Computed values

transition-state theory on r2SCAN+rVV10 predicts that the reaction [CH3O3S]* + HfCp(NMe2)3 → NMe2* + [CH3O3S]Hf(C5H5)(NMe2)2 (HfCp(NMe2)3 = (cyclopentadienyl)tris(dimethylamido)hafnium) at a full inhibitor layer of methanesulfonic acid (bound by MeSO3H + OH* → CH3SO3* + H2O; 3.4 per nm²) on amorphous SiO2 with 4.1 OH/nm² (1.45 nm² periodic slab, gas held at 10 Pa) (remark: not checked against measurements; an unconfirmed saddle; one patch of a glass that a learned potential made; the slab has a lower form; with estimated vibrations) has an Arrhenius activation energy of the reaction from the adsorbed state at 250 °C of 1.35 eV, a lg(A/s⁻¹) for the forward reaction of the adsorbed reactant, T = 250 °C of 10.2, a log10 k_fwd (k_fwd in s⁻¹, adsorbed reactant) at 250 °C of -2.8, a decadic logarithm of the reverse reaction rate constant, k in s⁻¹, at 250 °C of -6.1 and a base-10 logarithm of the reactive sticking coefficient, 250 °C of -15.9. transition-state theory on optB88-vdW//r2SCAN+rVV10 gives the reaction [C8H17O3P]H* + RuO4 → [C8H17O3P]ORuO2(OH)* at a full inhibitor layer of octylphosphonic acid (bound by OctPO3H2 + NH2* → PC8H18O3* + NH3; 4.3 per nm²), less one molecule per cell, on NH2/NH-terminated amorphous Si3N4 (4.3 NH2/nm², 4.3 NH/nm²) (1.16 nm² periodic slab, gas held at 10 Pa) (remark: not checked against measurements; an unconfirmed saddle; its edge-sharing tetrahedra may be unusually reactive; one patch of a glass that a learned potential made; the reference layer relaxed to a lower form; the slab has a lower form; with estimated vibrations) an Arrhenius activation energy of the reaction from the adsorbed state at 250 °C of 0.93 eV, a log10 k_fwd (k_fwd in s⁻¹, adsorbed reactant) at 250 °C of 3.0, a decadic logarithm of the reverse reaction rate constant, k in s⁻¹, at 250 °C of -2.9 and a base-10 logarithm of the reactive sticking coefficient, 250 °C of -9.1.